Simulation summary

crystal  space group  case  method  remark  result
reaction Al(C2H5)2(hfac)* → Al(C2H5)2* + hfac* on Al/Cu-terminated θ-CuAl2(101)  -  hfac: hexafluoroacetylacetonate  rev-vdW-DF2  this method missed its lab check; the path may rise further; only an estimate, as no saddle converged  forward activation barrier from the adsorbed reactant 0.93 eV; TS energy vs. gas-phase reactant -0.90 eV
amorphous In-Ga-Zn oxide (In:Ga:Zn = 1:1:4)  -  O atom (bonded to 1 In, 1 Ga and 1 Zn; 3.22 Å from the defect) at an O vacancy holding one H (charge +1; as H on metal; the missing O was bonded to 1 In and 3 Zn; nearest metals Zn at 1.8 Å, Zn at 1.8 Å, Zn at 2.0 Å, In at 2.4 Å and Ga at 3.6 Å)  r2SCAN  such values missed their lab check; a learned potential made the glass  ¹⁷O C_Q 3.59 MHz; EFG asymmetry parameter η 0.18
third saddle point along the neutral hydrolysis path of the Si-O bond of Si(OH)2F-OSiH3 (cluster model for SiO2) in water  -  6 further explicit waters, in pure water, associative path; at this point: H transfer  B3LYP-D4/C-PCM  -  Si–O(leaving group) distance 1.866 Å; magnitude of the imaginary frequency ν‡ 443 cm⁻¹
(Y, Nb) co-doped monoclinic HfO2 (P21/c) with 6.25% Y and 6.25% Nb on the cation sites  -  polar-phase (001) in-plane lattice, ε∥ = +2%, this phase in its lowest-energy epitaxial orientation, single quasirandom Hf28Y2Nb2O64 supercell  r2SCAN  not checked against measurements  calculated Eg (counting any defect levels) 3.44 eV
p(2×2)-reconstructed Ge(100) slab (initially adsorbate-free, tilted dimers) with O added at a surface density of 1.6 nm⁻²  -  recoil ejection of O from the surface, one trajectory with 7.325 eV imparted along the outward normal to O lying 0.10 Å below the uppermost atom and held to the surface by 2 O-Ge bonds, 1.28 nm² surface cell at 0 K  r2SCAN molecular dynamics  -  normal kinetic energy of the O atom at 5.93 fs 5.81 eV; normal kinetic energy of the O atom at 13.09 fs 3.26 eV; normal kinetic energy of the O atom at 22.77 fs 1.78 eV; normal kinetic energy of the O atom at 34.34 fs 1.29 eV; normal kinetic energy of the O atom at 47.28 fs 0.99 eV; normal kinetic energy of the O atom at 63.71 fs 0.81 eV
amorphous indium gallium zinc oxide with an atomic ratio of In:Ga:Zn = 1:1:2  -  In atom (bonded to 6 O; 2.94 Å from the defect) at interstitial H (charge -1; as a hydroxyl; nearest metals Zn at 2.4 Å, Zn at 2.4 Å, Zn at 2.5 Å, Zn at 2.8 Å and In at 2.9 Å)  r2SCAN  such values missed their lab check, which had only other elements; a learned potential made the glass; it may ionize in a larger cell; metals trap two of the electrons, and in HSE06 such forms are almost never as stable as charge +1; includes a lasting rearrangement of the glass  ¹¹⁵In quadrupolar coupling constant C_Q -252 MHz; EFG asymmetry parameter η 0.65
unpassivated surface of amorphous InGaZnO4  -  etch step Cl2(g) → Cl (on 1 O) + Cl (on 1 Zn) (Cl2 breaking its Cl-Cl bond), computational cell spanning 1.16 nm² in the surface plane  r2SCAN+rVV10  not checked against measurements; one patch of a glass that a learned potential made; the molecule's bond ends only stretched, and its full parting wasn't followed  E_rxn (product minus isolated reactants) -1.28 eV
bare anatase TiO2(001)  -  etch step (*Cl)2(*O)TiCl2 → the surface without it + TiCl4(g) (TiCl4 leaving; once the site has reacted with 4 HCl), 1.28 nm² cell  HSE06-D3(BJ)//r2SCAN+rVV10  not checked against measurements; it's only for a move to another site; other bonds change too; the saddle may be that of another motion; the surface is metastable, as it has a lower form  effective activation energy Ea,eff (largest uphill climb from any state to a later one, desorption included) 2.31 eV
amorphous oxide of Ga and Zn in the atomic ratio 1:1  -  O atom (neighbours Ga at 1.83 Å (which has 4 O), Ga at 1.93 Å (4 O), Ga at 1.97 Å (4 O); 2.11 Å from the defect) at an O vacancy (charge +2; the missing O was bonded to 2 Ga and 1 Zn; nearest metals Ga at 1.8 Å, Zn at 2.5 Å, Ga at 2.6 Å, Ga at 2.7 Å and Ga at 3.4 Å), broadening = 1 eV, energy calibrated to expt. ZnO peak  LAK with a full core hole on r2SCAN geometries  not checked against measurements; a learned potential made the glass; includes a lasting rearrangement of the glass  O K-edge absorption intensity at the top of peak 1 of 3 (as a cross section) 1.15 Mb; X-ray absorption cross-section σ at the 2nd of 3 O K-edge peaks 0.94 Mb; O K-edge absorption cross section at the 3rd of 3 peaks 0.39 Mb
nitrided SiO2/4H-SiC (polar faces)  -  N atom (bonded to 3 Si at 1.72 to 1.73 Å; 4.5 Å from the defect's centre; 1.0 Å into the amorphous SiO2 from the interface at the Si face (0001) of 4H-SiC) at an O vacancy (charge 0; 3.9 Å into the amorphous SiO2 from the interface at the Si face (0001) of 4H-SiC) in a stack  PBEsol ΔSCF on HSE06 geometries  atoms' shifts narrowly missed their lab check; one small model of the interface  binding-energy separation between the N 1s core level and the 4H-SiC VBM (calibrated with one measured line) 396.73 eV
reaction Hf(CH3)2Cp2* + H* → Hf(CH3)Cp2* + CH4* on Si-terminated HfSi(210) (axes b < c < a)  -  -  rev-vdW-DF2  the saddle is only one stage's, and another may be higher; DFT didn't follow the whole path  Hf–C distance in the transition state, breaking bond 2.55 Å; dTS(C-H), forming bond 1.48 Å; magnitude of the TS imaginary frequency with the slab atoms held fixed 1194 cm⁻¹; q_Bader(ads) at the TS 0.04 e; ΔZPE‡ (forward) -0.04 eV
elementary step AlCl2I* + * → AlClI* + Cl* on Ni2Al3(10-11) with Al termination  -  -  rev-vdW-DF2  -  Al–Cl distance in the transition state, breaking bond 3.42 Å; magnitude of the TS imaginary frequency with the slab atoms held fixed 74 cm⁻¹; q_Bader(ads) at the TS -1.50 e; ΔZPE‡ (forward) -0.02 eV
intermediate for W-O bond breaking in aqueous H3PO4 etching of WO3 (cluster model WO2(OH)-OWO2OH)  -  6 further explicit waters, etchant at 1 mol/L, a path on which the metal first binds the new group; at this point: with the bond whole and a new group other than water on the metal  B3LYP-D4/C-PCM  -  W–O(leaving group) distance 1.896 Å
gas-phase dissociative electron attachment e⁻ + SeCl(OtBu) → SeCl + OtBu⁻  -  -  ωB97M-V//ωB97X-D3(BJ)  not checked against measurements  thermochemical onset at 0 K 0.58 eV
β-gallia  No. 12  Ge_Ga–N_O center, charge +1, spin 1/2, on the Ga site with 4 O at a mean 1.84 Å and the O site with 3 Ga at a mean 1.87 Å, about C1 symmetry, nucleus: N with 1 Ge at 1.83 Å and 2 Ga at 1.91 to 2.01 Å, part of the defect and with the most spin  HSE06  -  ¹⁴N A-tensor eigenvalue of smallest magnitude -6.73 MHz; intermediate-magnitude principal value of the ¹⁴N hyperfine tensor -6.87 MHz; A(¹⁴N) principal value (largest in magnitude) 117 MHz; core contribution to A_iso(¹⁴N) -41.8 MHz
clean β-Si3N4(0001) slab  -  N atom (bonded to 2 C and Hf, and to Si of the surface; one of 2 alike) of intact adsorbed HfCp(NMe2)3, coverage = 0.67/nm2  r2SCAN ΔSCF on r2SCAN+rVV10 geometries  not checked against measurements; the surface is metastable, as it has a lower form; partly dissociated, with a bond stretched by over 18%; at best metastable, as a reacted form is lower  N 1s CLS referenced to N bonded to 2 C and Hf in free CpHf(NMe2)3, average of 3 like atoms 1.89 eV; initial-state contribution to the N 1s core-level binding-energy shift relative to N bonded to 2 C and Hf in gaseous HfCp(NMe2)3, averaged over 3 such atoms 2.84 eV; core-hole screening contribution to the nitrogen 1s shift relative to N bonded to 2 C and Hf in gaseous HfCp(NMe2)3, mean of 3 such atoms -0.95 eV